{"compound": "La4As2SbBi", "space_group": "P2/m, no. 10", "method": "r2SCAN+SOC", "remark": "doubtful: the average over energy may be far from the value at the Fermi level itself, and can even change the other way", "density of states within about 0.4 eV of the Fermi level [states/eV per atom]": 0.157}
{"compound": "intermetallic Sc4Pd2CuGa", "space_group": "R-3m, no. 166", "method": "HSE06", "density of states within about 0.4 eV of the Fermi level [states/eV per atom]": 0.477}
{"compound": "21R-silicon carbide", "system": "substitutional Sb on the Si site (site 2 of 7), 3.57% Sb substitution", "expt.": "undoped SiC (21R, R3m): band gap = 2.86 eV (exciton energy gap, at 4.2 or 6 K)", "method": "HSE06", "computed widest gap near the Fermi level [eV]": 2.487, "computed gap between filled and empty levels [eV]": 0.000}
{"compound": "NaTaBr6 (sodium tantalum bromide)", "space_group": "C2/m, no. 12", "system": "two-dimensional crystal, layer number N = 1", "method": "r2SCAN+D3(BJ)", "cleavage energy [J/m²]": 0.2}
{"compound": "Ti3MoCo2Si3 (titanium molybdenum cobalt silicide)", "space_group": "Amm2, no. 38", "system": "(010) slab, d_slab = 16.1 Å", "method": "r²SCAN", "density of states within about 0.2 eV of the Fermi level [states/eV per atom]": 0.662}
{"compound": "Hf4ZrTiN6", "space_group": "P3", "system": "neutral Ti-on-Hf antisite (site 1 of 2), 36-atom cell", "method": "r²SCAN", "mean outward shift of the defect site's first shell of neighbours [Å]": -0.024, "largest shift of a host atom [Å]": 0.029}
{"compound": "SrRuGe3 (strontium ruthenium germanide)", "space_group": "P63/mmc, no. 194", "method": "PBEsol", "remark": "doubtful: the average over energy may be far from the value at the Fermi level itself, and can even change the other way", "density of states within about 0.4 eV of the Fermi level [states/eV per atom]": 0.388}
{"compound": "Y6SiTe3S2", "space_group": "C2/m, no. 12", "method": "rev-vdW-DF2", "density of states within about 0.4 eV of the Fermi level [states/eV per atom]": 0.380}